At the ωB97M-V//ωB97X-D3(BJ) level, the gas-phase dissociative electron attachment e⁻ + MgHEt → MgEt + H⁻ (remark: not checked against measurements) shows a minimum energy thermochemically required for the reaction at 0 K of 2.24 eV.
According to PBEsol + non-self-consistent spin-orbit coupling on rescaled r2SCAN geometries, a suspended (111)-oriented film, 0.89 nm in thickness, of Ir (iridium) (Fm-3m) (4 monolayers, 300 K, transport along [10-1]) (remark: not checked against measurements) has a Sharvin conductance per width GSh/W at a Fermi-level offset of -0.2 eV of 19.6 G₀/nm, a Sharvin conductance per width GSh/W at a Fermi-level offset of -0.1 eV of 18.7 G₀/nm, a Sharvin conductance per width GSh/W at a Fermi-level offset of +0.1 eV of 17.5 G₀/nm and a Sharvin conductance per width GSh/W at a Fermi-level offset of +0.2 eV of 18.0 G₀/nm.
According to LAK on r2SCAN geometries, a Ga atom (neighbours O at 1.84, 1.93, 1.96 and 2.08 Å; H at 1.60 Å; nearest metal Ga at 2.86 Å; 1.6 Å from the defect) at interstitial H (charge -1; as H on metal; nearest metals Ga at 1.6 Å, Ga at 1.7 Å, Ga at 2.9 Å, Ga at 3.1 Å and Ga at 3.2 Å) in amorphous In-Ga-Zn oxide (In:Ga:Zn = 1:4:1) (remark: such values missed their lab check; a learned potential made the glass; usually not the lowest form at this charge) has a ⁷¹Ga quadrupolar coupling constant C_Q of -15.9 MHz and a ηQ of 0.19.
At the r2SCAN+rVV10 level, an O atom (in Cl3HfOZn; bonded to Zn and Hf) of the adsorbed product of the step Zn-O-H* + HfCl4 → Zn-O-HfCl3* + HCl (earlier: ZnMe2 binds at O-H and loses Me as CH4, then H2O replaces the grafted group's Me with OH, releasing CH4) on (101) surface of α-cristobalite SiO2 with a single-silanol density of 4.9 nm⁻² (adsorbed at a surface density of 0.61 × 10¹⁴ per cm²) (remark: the product may have lower forms) shows a bond distance R(O–Zn) of 1.82 Å, a bond distance R(O–Hf) of 1.84 Å and a height above the topmost non-hydrogen atom of the adsorbate-free surface of 1.6 Å.
According to rev-vdW-DF2, CHCHCH* on Ni/Si-terminated NiSi(111) has a d(C_ads–Si_surf), shortest of 1.85 Å, a r_max(C–H), adsorbate-internal bonds of 1.10 Å and a d_max(C-C) within the adsorbate of 1.48 Å.
At the r2SCAN+rVV10 level, SiH4 adsorbed on amorphous Si3N4 with 4.3 NH2 and 4.3 NH per nm² (coverage 0.86 per nm², intact) (remark: one small patch, and a learned potential made the glass; the surface is metastable, as it has a lower form) shows a shortest adsorbate-surface Si(ads)···N(surf) contact (non-bonded) of 2.93 Å and a largest-magnitude change in Si-H bond length on adsorption (signed) of 0.018 Å.
According to HSE06 hybrid DFT, Ir substituting for Hf in monoclinic hafnia (P2_1/c) (total spin moment of 0 μB in the -5 charge state and 1 μB in the -6 charge state, with a metastable structure in the -5 charge state) (remark: the same atoms are lower as another defect; an unsure charge correction) has a (5-/6-) defect level above the top of the valence band of 5.62 eV and a (5-/6-) defect level below the bottom of the conduction band of 0.10 eV.
According to ωB97M-V//ωB97X-D3(BJ), gaseous CH3CCH2 (remark: not checked against measurements) has an AIE of 7.34 eV.
At the HSE06 hybrid DFT level, a P interstitial in AlN (aluminum nitride) (defect charge of -1) shows an on-site IFC of P (softest axis) of 5.6 eV/Å², an on-site IFC of P (intermediate axis) of 30.6 eV/Å² and a P self-force constant along the stiffest principal axis of 37.9 eV/Å².
At the optB88-vdW//rev-vdW-DF2 level, an adlayer of C2H5 on Al-terminated γ-TiAl(110) (1.37 nm² cell) (remark: not checked against measurements; the surface itself rearranges) shows a ΔEf per adsorbate at 6.6 nm^-2 vs. CH4(g) and H2(g), mean of 1.20 eV.
According to RPBE + defect scattering theory, off-center N on Ti's site in TiSi2 (Fddd) (with a the shortest axis and c the longest) (remark: not checked against measurements) has an isotropic average of the dilute-limit defect resistivity per at.% of 27.4 μΩ cm per at.%.
At the r2SCAN+rVV10 level, the monoclinic polymorph of ZrO2 (space group P21/c) (epitaxially strained to the (011) plane of the polar phase at +2% biaxial strain, in its own lowest-energy orientation) shows a crystallographic density of 6.121 g cm⁻³ and an effective polar optical phonon frequency of 331 1/cm.
According to optB88-vdW//rev-vdW-DF2, MoO2I2 adsorbed on Mo(110) (remark: the same calculation in rev-vdW-DF2 missed its lab check on binding energies) has a ΔG of adsorption at 200 °C and a pressure of 10 Pa, harmonic adsorbate model of -4.66 eV, a ΔG of adsorption at 300 °C and a pressure of 10 Pa, harmonic adsorbate model of -4.36 eV and a ΔG of adsorption at 400 °C and a pressure of 10 Pa, harmonic adsorbate model of -4.06 eV.
According to r2SCAN+rVV10 with HSE06 band edges, S substituting for Te in ZnTe (zinc telluride) (at the chemical-potential limit giving the lowest formation energy, Δμ(S) = -0.88 eV, Δμ(Te) = 0 eV (elemental references)) (remark: not checked against measurements) has an energy of formation for net charge 0 with the electron chemical potential at the VBM of 0.39 eV and a formation energy with the Fermi level at midgap of 0.39 eV.
According to optB88-vdW//rev-vdW-DF2, the reaction cyclo[C(CH)CCHCHCH]* → CHCCHCHCHC* on Si-terminated IrSi(011) (axes b < a < c) (remark: not checked against measurements) has an energy change of the surface reaction, each species adsorbed on its own of 0.89 eV.
At the CCSD(T)//ωB97X-D3(BJ) level, dissociative electron capture by gaseous SnF(NH2)3 to give Sn(NH2)3⁻ and atomic fluorine (remark: not checked against measurements) shows a minimum energy thermochemically required for the reaction at 0 K of 3.03 eV.
According to LAK on r2SCAN geometries, an O atom (bonded to 3 In; to 3 In and 1 Zn without the defect; 3.25 Å from the defect) at interstitial H (charge +1; as a hydroxyl; nearest metals Zn at 2.5 Å, Zn at 2.6 Å, In at 2.7 Å, In at 2.8 Å and Ga at 2.9 Å) in amorphous InGaZnO_x (In/Ga/Zn molar ratio 1/1/2) (remark: such values missed their lab check; a learned potential made the glass; includes a lasting rearrangement of the glass) has a ¹⁷O QCC (C_Q) of 3.63 MHz.
According to HSE06 (partly with r2SCAN force constants) + T-matrix and Boltzmann transport, N substituting for Ge in zinc-blende GeSi (ordered structural model, 1×10²⁰ neutral defects per cm³, each with 1 unpaired electron, nitrogen displaced from the site on relaxation) (remark: the same calculation in r2SCAN missed its lab check; leaves out scattering by the defect's spin or reorientation; from a small supercell, whose images affect the defect strongly; the real, disordered material conducts heat much less well) has a mean defect-induced phonon scattering rate at 0.5 THz of 0.030 ns⁻¹, a mean defect-induced phonon scattering rate at 1 THz of 0.51 ns⁻¹, a mean defect-induced phonon scattering rate at 1.5 THz of 3.2 ns⁻¹, a mean defect-induced phonon scattering rate at 2 THz of 17 ns⁻¹, a mean defect-induced phonon scattering rate at 3 THz of 64 ns⁻¹ and a mean defect-induced phonon scattering rate at 4 THz of 110 ns⁻¹.
At the rev-vdW-DF2 level, the reaction CNH* → CN* + H* on Co(0001) shows a N-H bond length in the transition state (breaking bond) of 1.36 Å, an imaginary frequency of the transition state (magnitude, rigid slab) of 1157 1/cm, a net QTAIM charge on the adsorbate in the transition state of -0.69 e and a ZPE correction to Ea,fwd of -0.14 eV.
At the HSE06 on r2SCAN geometries level, a Ga atom (bonded to 4 O; 3.99 Å from the defect) at an O vacancy holding two H (charge +2; as one H on metal and a hydroxyl; the missing O was bonded to 1 Ga and 2 Zn; nearest metals Ga at 1.8 Å, Zn at 2.5 Å, Zn at 2.8 Å, In at 3.1 Å and Ga at 3.7 Å) in a-InGaZnO4 at a low density of 4.75 g/cm³ (remark: such values missed their lab check; a learned potential made the glass) shows a ⁷¹Ga quadrupolar coupling constant C_Q of 13.0 MHz.
According to r2SCAN with semicore states, an In atom (bonded to 5 O at 2.05 to 2.19 Å) in non-crystalline In-Zn oxide of metal composition In:Zn = 5:1 (quenched structure 2, no defects) (remark: such values missed their lab check, which had only other elements; a learned potential made the glass) has a ¹¹⁵In C_Q of -206 MHz.
According to r2SCAN-D4//rev-vdW-DF2, solid Zr(C14H24N)(C7H7) (C14H24N has SMILES Cc1c(C(C)(C)C)[n-]c(C(C)(C)C)c1C, C7H7 has SMILES C1=CC=C[CH-]C=C1) (crystal of discrete molecules, P212121, 4 f.u. per primitive cell) (remark: the same calculation in rev-vdW-DF2 missed its lab check on differences between like compounds) has an electronic sublimation energy (no vibrational corrections) of 109.4 kJ/mol, an estimated sublimation enthalpy ΔH_sub at 298 K (static ΔE_sub − 2RT) of 104.5 kJ/mol and a DFT-D4 dispersion term in the electronic sublimation energy of 75.1 kJ/mol.
At the RPBE level, the Al vacancy on Al/Ni-terminated D513 Ni2Al3(01-11) (unreconstructed surface, lowest-energy termination) (remark: not checked against measurements; its lowest form is Ni vacancy plus Ni on Al's site; a lower form of the defect may exist; this ideal face wouldn't be stable in equilibrium) shows an effective formation energy, measured from the perfectly stoichiometric bulk crystal at 300 °C of 1.36 eV.
At the B3LYP-D4/C-PCM level, the first saddle point on the reaction path for Hf–O bond rupture by NH3 in water-solvated Hf(OH)3-OHf(OH)3 (cluster model for HfO2) (3 further explicit waters, etchant at 1 mol/L, a path on which the metal first binds the new group; at this point: Hf-N forms) shows a Hf-O bond distance (bond to the leaving group) of 2.191 Å, a magnitude of the imaginary vibrational frequency of 135 1/cm, an internuclear distance of the nascent Hf–N bond of 3.134 Å and an angle between the forming bond and the leaving-group bond of 62 deg.
At the r2SCAN meta-GGA level, O vacancy in the vicinity of the a-InGaZnO4/a-SiO2 interface (model no. 2) (a-InGaZnO4 side, 1.3 Å from interface 2, local coordination 2 In + 1 Zn) (remark: one site in one model; shallow levels aren't counted; a lower structure may be missing) shows a most stable charge state over the full EF range of the a-InGaZnO4 bandgap of 2 e.
At the RPBE + transition-state theory with a kT/h prefactor level, a Si dangling bond (backed by three O) near the interface of nitrided SiO2 on Si(110) (6.1 Å into the amorphous SiO2 from interface 1, total charge 0, reaction: Si• + H2 → Si-H + H) (remark: one path at one site in one model; the same calculation in HSE06 missed its lab check) shows a log10 of the ZPE-corrected forward rate constant in s⁻¹ at 125 °C of 7.4 and a log10 of the ZPE-corrected forward rate constant in s⁻¹ at 400 °C of 9.9.
At the r2SCAN-D4//ωB97X-D3(BJ) level, the gas-phase addition pathway from MoO2F2 + HI to MoO(OH)F2I (remark: not checked against measurements) shows a H(products) − H(reactants) at 298 K of -32.4 kJ/mol.
At the r2SCAN+rVV10 level, the band of the antisymmetric Si-H stretch of SiH2 bonded to C and Si (one mode per cell) at the reacting site after the step Si2H6(g) → Si2H5* + H* (at the two atoms of one dimer (bare Si and bare C)) on clean, 2×1-reconstructed (001) face of silicon (2.4 nm² supercell) (remark: the product may have lower forms) shows a mean bond distance of the stretching bonds of 1.488 Å and a longitudinal Cartesian force constant between the bonded atoms of 16.1 eV/Å².
According to ωB97M-V//ωB97X-D3(BJ), the gas-phase dissociation AlMe(OSiMe3) → AlMe + OSiMe3 (remark: not checked against measurements) has a BDE at 0 K of 4.06 eV.
At the r2SCAN meta-GGA level, an In atom (with a share of the trapped electrons; neighbours O at 2.08, 2.12 and 2.17 Å; nearest metal Zn at 2.58 Å; 1.5 Å from the defect) at an O vacancy (charge 0; the missing O was bonded to 1 In and 3 Zn; nearest metals In at 1.5 Å, Zn at 1.8 Å, Zn at 1.9 Å, Zn at 2.6 Å and Zn at 3.0 Å) in amorphous InGaZnO_x (In/Ga/Zn molar ratio 5/1/6) (remark: a learned potential made the glass) shows a gain ΔNs in sphere-integrated s-state occupation, referenced to the same atom in the defect-free system of 0.12.
At the RPBE//rev-vdW-DF2 level, the conversion of adsorbed Sc(C2H5)I2 and adsorbed hydrogen into adsorbed ScI2 and adsorbed C2H6 on Al/Sc-terminated Al3Sc(111) (remark: the saddle is only one stage's, and another may be higher; DFT didn't follow the whole path) shows an activation energy relative to the separately adsorbed reactants of 0.71 eV.
According to ωB97X-D3(BJ), gaseous Zr(CH2tBu)Cl3⁺ (doublet, rearranged, cation of: trichloro(neopentyl)zirconium) has a zero-point energy correction of 4.136 eV.